Simulation summary

α-Al2O3, (N_O–F_O) defect complex, charge 0, atom: Al with 4 O at 1.80 to 2.00 Å, 1 N at 1.88 Å and 1 F at 2.26 Å, 1.9 Å from the defect
functional: r2SCAN ΔSCF
remark: such values missed their lab check, which had only other elements
Al 2p core-level shift relative to the perfect crystal: -0.44 eV
Al 2p initial-state CLS vs. defect-free bulk: -0.37 eV
ΔE_B(Al 2p) due to final-state effects (vs. the pristine host): -0.07 eV